Computed values

Crystal	System	Theory	Remark	Result
arsenic at the Σ5 (210)[001] symmetric tilt grain boundary in bcc molybdenum	solute concentration at the boundary of 1 atom/0.89 nm²	GGA-PBEsol	only its sign in r2SCAN was checked against measurements	Δ(2γ_int) per solute atom in the Rice-Wang model, solute in the as-cleaved position (negative = embrittling) -1.57 eV
Ag-for-Al substitution at the Σ5 (310)[001] STGB of θ-CuAl₂	solute concentration at the boundary of 1 atom/0.91 nm²	RPBE	not checked against measurements	solute-induced change in the work of separation per solute atom in the Rice-Wang model, lowest-energy site on either fracture surface (negative = embrittling) -0.10 eV
Ge solute atom at the Σ3 (111) symmetric tilt grain boundary about [11̄0] in fcc Rh	solute concentration at the boundary of 1 atom/0.75 nm²	r²SCAN	only its sign was checked against measurements; the host has moments that may be an artifact	solute-induced change in the work of separation per solute atom in the Rice-Wang model, lowest-energy site on either fracture surface (negative = embrittling) -0.86 eV; change in ideal work of separation per area, solute in its most stable free-surface site on either side -0.18 J/m^2
La at the Mo(001)/TiN(001) coincidence interface	one impurity atom per 0.79 nm², near-coincidence match of 8:9 surface cells, in-plane rotation 45°, misfit accommodated by straining TiN -0.7% and -0.7%	GGA-PBEsol	the same calculation in r2SCAN missed its lab check; an idealized interface, with no sites tried inside the TiN	change in Griffith work of interfacial separation per solute atom (Rice-Wang, negative if embrittling), solute on the TiN fracture surface 1.63 eV
zinc at the coincidence-lattice interface between Mo(110) and bcc Ta(110)	one solute atom per 0.63 nm², with Ta strained 1.1% and 1.1% to fit a 9:8 surface-cell match at 19.5° rotation	RPBE	the same calculation in r2SCAN missed its lab check; an idealized interface, with no sites tried inside the Ta; an atom of the conductor has entered the other material	Rice-Wang change in work of separation per solute atom, solute on the Ta fracture surface (negative if embrittling) -1.58 eV
Si at the Σ7(111) twist GB in fcc Cu	solute concentration at the boundary of 1 atom/1.16 nm²	RPBE	only its sign in r2SCAN was checked against measurements	solute-induced change in the work of separation per solute atom in the Rice-Wang model, lowest-energy site on either fracture surface (negative = embrittling) -0.23 eV